Crystal & Symmetry & Case & Theory & Remark & Result \\
\hline
γ-TiAl & P4/mmm & -1% uniaxial strain along [001] & PBEsol & without LO-TO splitting & highest zone-center phonon 318 cm-1 \\
CuAu2NiIn intermetallic & No. 156 & - & BEEF-vdW & - & formation energy 0.14 eV/atom \\
beryllium lead antimonide BePbSb2 & No. 122 & +2% (100) biaxial strain & PET-OMAD-S (machine-learned potential) & - & energy relative to the unstrained cell 3.893 meV/atom; mean in-plane stress, positive in tension 1.069 GPa \\
CdBe5S5Se & No. 156 & - & r²SCAN & - & electron effective mass 0.85 m_e \\
Ba2SiGeO6 & P21 & - & PBEsol & - & lattice constant a 4.567 Å; lattice constant b 12.64 Å; lattice constant c 5.637 Å; density 4.810 g/cm³; β of the conventional cell 90.19 ° \\
zirconium gold gallium nitride Zr4AuGaN2 & No. 187 & - & MS-B86bl & - & formation energy -1.12 eV/atom \\
potassium gallium indium oxide K2GaInO4 & No. 10 & - & HISS+SOC & - & lowest optical phonon at the zone centre (negative if imaginary) 111.0 cm⁻¹ \\
In4AlAs4Sb & No. 160 & shear strain of +2.25% between the [1-100] and [11-20] directions & HISS & - & theoretical band gap 0.85 eV \\
ZrVCo intermetallic & No. 74 & - & TPSS & - & density of states within about 0.4 eV of the Fermi level 1.116 states/eV per atom \\
Na3TaS2Se2 & Fmm2 & - & r²SCAN & - & hole mass (harmonic mean over directions) 0.763 m_e \\
TiF (titanium(I) fluoride) & No. 166 & - & HSE06+D3(BJ) & - & lowest optical phonon at the zone centre (negative if imaginary) 172.8 cm⁻¹ \\
Na2Rh & Fm-3m & - & HSE06 & doubtful: the run may have ended in a false, metastable or unconverged electronic or spin state & volume 28.8 Å³/atom \\
LiNi4Sb & F-43m & - & LDA & - & volume 12.2 Å³/atom \\
In2C3N6 & C2/m & - & evGW0@r2SCAN & - & theoretical smallest direct gap 3.174 eV \\
RuNiCu intermetallic & No. 107 & - & PBEsol & - & resistivity times mean free path, ρλ (mean over directions) 5.985 10⁻¹⁶ Ω m²; resistivity times mean free path, ρλ (in the basal plane) 5.224 10⁻¹⁶ Ω m²; resistivity times mean free path, ρλ (along c) 8.445 10⁻¹⁶ Ω m²; Poisson's ratio (Hill average) 0.320; longitudinal speed of sound in a polycrystal 5.854 km/s; transverse speed of sound in a polycrystal 3.011 km/s \\
TiSnPtSe6 & Cm & - & MACE-MPA-0+D3(BJ) (machine-learned potential) & - & formation energy -0.61 eV/atom \\